Calculated properties

At the DFT-r2SCAN level, Zr2Ru5Si3 (Cmc21) shows a C55 of 112 GPa and a C66 of 115 GPa. At the DFT-r2SCAN level, Cu2Pt3Pd2 (C2/m) shows a Pd 4d electron count per atom (filled states) of 9.4, a Pd 4d-band center vs. E_F (occupied states) of -2.45 eV, a Pt 5d electron count per atom (filled states) of 9.0, a Pt 5d-band center vs. E_F (occupied states) of -3.30 eV, a Cu 3d electron count per atom (filled states) of 9.8 and a Cu 3d-band center vs. E_F (occupied states) of -2.24 eV. According to r²SCAN+U+rVV10, linarite (PbCuSO6H2) has a V_zz at the S nucleus of -1.04 ×10²¹ V/m², an EFG asymmetry parameter η at the S site of 0.47, a magnitude of e²qQ/h at the S site of 1.75 MHz and a frequency of the uppermost S NQR line of 0.906 MHz. According to DFT-r2SCAN, the Mössbauer signal from 119Sn nuclei in Sn2In2Mg5 (C2/m) has a Sn isomer shift relative to CaSnO3 or SnO2 of 2.11 mm/s, a quadrupole splitting ΔE_Q of Sn of 0.45 mm/s, a V_zz at the Sn nucleus of -5.06 ×10²¹ V/m² and an EFG asymmetry parameter η at the Sn site of 0.66. At the DFT-r2SCAN level, Bi3IrO7 (P-1) shows an average Bader volume of Bi of 18.6 Å³, an average Bader volume of Ir of 11.9 Å³ and an average Bader volume of O of 13.1 Å³. At the DFT-r2SCAN level, Zn3Ir4Ti (I4/mmm) shows an average Bader volume of Ti of 8.3 Å³, an average Bader volume of Ir of 18.2 Å³ and an average Bader volume of Zn of 9.7 Å³. According to r²SCAN+rVV10, Sm3CeK4S8 (R-3m) has a closest Sm–S contact distance of 2.82 Å, a closest Ce–S contact distance of 2.86 Å and a closest K–S contact distance of 3.17 Å. According to r²SCAN+rVV10, NpInPb2Br8 (P2/m) has a hole effective mass along b of 0.93 m_e and a hole mass 19° off the a-axis of 27 m_e. At the DFT-r2SCAN level, ZnAgZr (P-6m2) shows a G-modulus of 42.1 GPa, an elastic modulus (E) of 112 GPa, a Poisson's ratio ν of 0.33, a ρ of 8.27 g/cm^3, a bulk modulus under hydrostatic loading of 110 GPa and a universal anisotropy of 1.3. At the DFT-r2SCAN level, MgTi2Pt9 (P4/mmm) shows a volume of 15.1 Å3/atom. At the r²SCAN+U level, Mn2Pb2Li8O11 (P1) shows an average QTAIM charge of Li of 0.90 e, an average QTAIM charge of Pb of 1.64 e, an average QTAIM charge of Mn of 1.93 e and an average QTAIM charge of O of -1.30 e. According to DFT-r2SCAN, Sn7Mn2Sr3 (Cmmm) has a heat of formation of -0.40 eV/atom. According to DFT-r2SCAN, Cu2PtPd (Cmmm) has a K_0 of 195 GPa. At the DFT-HSE06 level, CsBrF2 (Pnma) shows a calculated smallest direct gap of 5.17 eV and a calculated band-gap energy (incl. SOC) of 5.05 eV. According to r²SCAN+rVV10, UCu2Tl2Se4 (C2/m) has a conduction-band effective mass of 2.80 m_e. According to r²SCAN+U, (VO)3(AsO4)2·2H2O (P-1) has a ratio of bulk to shear moduli (K/G) of 1.58, a longitudinal wave velocity of 6.31 km/s, a transverse elastic wave velocity v_t of 3.69 km/s, an average speed of sound of 4.09 km/s, a Debye temperature θ_D of 555 K and a minimum phonon thermal conductivity of 1.6 W/mK.